## orthorhombic Ag3 Al1 La2 (space group #69)
r²SCAN results
lattice parameter a: 7.393 angstrom
lattice parameter b: 9.545 angstrom
lattice constant c: 16.67 angstrom
ρ: 7.098 g/cm3
mean distance to the closest neighbouring atom: 2.890 angstrom
d_min(Ag–first shell): 2.671 angstrom